Task: estimate the r²SCAN result for ordered CoGe₀.₅Si₀.₅ (001) [P2₁] (4.5-Å-thick slab).
Answer: surface formation energy 1.96 J/m^2

Task: estimate the PET-OMat-S (machine-learned potential) result for FeNiB₂ (100) [Pmn2₁] (7.7-Å-thick slab).
Answer: surface formation energy 2.79 J/m^2